Compound, Space group, Functional, Average bond length from Ca to its 12 closest atoms [angstrom]
SrCaTiRuO6, "Pmmm, #47", GGA-PBEsol, 2.723